Simulation summary

Within DFT (PBEsol), AuGaO2 (space group P63/mmc) is found to have a near-Fermi-level density of states (DOS, window half-width ≈ 0.2 eV) of 0.091 states/eV per atom. MnCo7 (space group Fm-3m) was studied in DFT (r2SCAN), where its near-Fermi-level density of states (DOS, window half-width ≈ 0.2 eV) equals 0.583 states/eV per atom, its spin polarization near the Fermi level equals -52.62 % and its maximum local spin moment equals 3.223 Bohr magnetons. IrRh6In (space group P4/mmm) (+1.5% uniaxial strain along [001]) was studied in DFT (PBEsol), where its near-Fermi-level density of states (DOS, window half-width ≈ 0.2 eV) equals 0.893 states/eV per atom, its elastic strain energy equals 2.484 meV per atom and its uniaxial tensile stress (negative in compression) equals 3.834 GPa. Within vdW-DF-cx, BaMgAg2Al (space group I-4m2) is found to have a near-Fermi-level density of states (DOS, window half-width ≈ 0.2 eV) of 0.550 states/eV per atom. Ti5WMn4 (space group P4/mmm) (at 8 GPa) was studied in hybrid DFT (HSE06), where its near-Fermi-level density of states (DOS, window half-width ≈ 0.2 eV) equals 0.635 states/eV per atom. Au4CuBi4 (space group I-42m) (at 4 GPa) was studied in hybrid DFT (HSE06), where its near-Fermi-level density of states (DOS, window half-width ≈ 0.2 eV) equals 0.382 states/eV per atom. Ti6Ge2Pt (space group P-62m) was studied in HISS+SOC, where its near-Fermi-level density of states (DOS, window half-width ≈ 0.2 eV) equals 0.607 states/eV per atom. Within DFT-LDA, RuSe4 (space group C2/m) (-1.5% biaxial strain in the (001) plane) is found to have a near-Fermi-level density of states (DOS, window half-width ≈ 0.2 eV) of 0.334 states/eV per atom. Within DFT (PBEsol), a 2D slab of TaSSe (+2% uniaxial strain along a shortest lattice vector) is found to have a near-Fermi-level density of states (DOS, window half-width ≈ 0.2 eV) of 0.803 states/eV per atom, an elastic strain energy of 3.478 meV per atom and a 2D uniaxial stress σ (positive in tension) of 1.841 N/m. Within r2SCAN+rVV10, In3AuAl3Ge2 (space group P-62m) (remark: doubtful) is found to have a near-Fermi-level density of states (DOS, window half-width ≈ 0.2 eV) of 0.327 states/eV per atom. Ti5Co4Ag (space group P4/mmm) was studied in DFT (PBEsol), where its near-Fermi-level density of states (DOS, window half-width ≈ 0.2 eV) equals 1.171 states/eV per atom, its spin polarization near the Fermi level equals 12.10 % and its maximum local spin moment equals 0.598 Bohr magnetons. Fe2PtAl3 (space group P4/mmm) (-1% uniaxial strain along [100]) was studied in DFT-LDA, where its near-Fermi-level density of states (DOS, window half-width ≈ 0.2 eV) equals 0.744 states/eV per atom, its spin polarization near the Fermi level equals -35.22 % and its maximum local spin moment equals 0.261 Bohr magnetons.